NaGaCr2O8 in C2/m
functional: r2SCAN
avg. on-site spring constant k of Na: 41 N/m
avg. on-site spring constant k of Ga: 244 N/m
avg. on-site spring constant k of Cr: 1002 N/m
avg. on-site spring constant k of O: 282 N/m

SmMoO4F in P21/c
functional: r2SCAN
avg. on-site spring constant k of Sm: 219 N/m
avg. on-site spring constant k of Mo: 949 N/m
avg. on-site spring constant k of O: 259 N/m
avg. on-site spring constant k of F: 97 N/m

CaCu2S2 in P-3m1
functional: r2SCAN
avg. on-site spring constant k of Ca: 93 N/m
avg. on-site spring constant k of Cu: 41 N/m
avg. on-site spring constant k of S: 123 N/m

C15b Laves phase Cu4MgSn
functional: r2SCAN
avg. on-site spring constant k of Mg: 66 N/m
avg. on-site spring constant k of Cu: 107 N/m
avg. on-site spring constant k of Sn: 90 N/m

AlLiO10Si4 in P2/c
functional: r2SCAN
avg. on-site spring constant k of Li: 85 N/m
avg. on-site spring constant k of Al: 496 N/m
avg. on-site spring constant k of Si: 789 N/m
avg. on-site spring constant k of O: 396 N/m

Ba2BiInS5 in Cmc21
functional: r2SCAN+rVV10
avg. on-site spring constant k of Ba: 72 N/m
avg. on-site spring constant k of Bi: 113 N/m
avg. on-site spring constant k of In: 153 N/m
avg. on-site spring constant k of S: 90 N/m

schaurteite (Ca3Ge(SO4)2(OH)6·3H2O)
functional: r2SCAN
avg. on-site spring constant k of Ca: 122 N/m
avg. on-site spring constant k of Ge: 476 N/m
avg. on-site spring constant k of H: 271 N/m
avg. on-site spring constant k of S: 1265 N/m
avg. on-site spring constant k of O: 414 N/m

PSiZn in C2/m
functional: r2SCAN
avg. on-site spring constant k of Zn: 110 N/m
avg. on-site spring constant k of Si: 203 N/m
avg. on-site spring constant k of P: 187 N/m